Within RPBE//rev-vdW-DF2, the reaction NO* → N* + O* on Si-terminated CoSi2(111) is found to have a forward activation barrier from the adsorbed reactant of 0.55 eV.

Gd-doped 180° (100) domain wall (Gd on the Hf site) in the polar orthorhombic Pca2_1 phase of HfO2 (with the tetragonal pattern kept and the polar layers in register, charge -1, defect at (0, 0, 0) of the non-polar parent's cell, one defect per 51 Å² of wall, wall moving with oxygen staying in its cation tetrahedron) was studied in LDA on r2SCAN+rVV10 geometries (remark: not checked against measurements; depends on the cell's width), where its ΔE‡ for motion of the undefected domain wall, same area of wall equals 0.316 eV.

an isolated pair of neutral N and Rb atoms (lowest electronic state found, relative to the separate atoms) was studied in scalar-relativistic PBE0 (remark: not checked against measurements), where its interaction energy at a separation of 1 Å equals 42.78 eV, its interaction energy at a separation of 1.1 Å equals 25.43 eV, its interaction energy at a separation of 1.2 Å equals 15.29 eV, its interaction energy at a separation of 1.3 Å equals 9.372 eV, its interaction energy at a separation of 1.4 Å equals 5.890 eV and its interaction energy at a separation of 1.5 Å equals 3.812 eV.

The etch step (*O)2Si(OH)2 + HF(g) → (*O)SiF(OH)2 + *OH (HF breaking the Si-O back bond; once the site has reacted with 1 H2O) on α-cristobalite SiO2(101) with 4.9 single silanols per nm² (1.63 nm² cell) was studied in HSE06-D3(BJ)//r2SCAN+rVV10 with a ωB97M-V cluster correction (remark: r2SCAN+rVV10 missed its lab check on barriers), where its reaction barrier measured from the adsorbed initial state equals 1.41 eV, its barrier height relative to the separated reactants equals 0.81 eV and its Ea (reverse) equals 1.22 eV.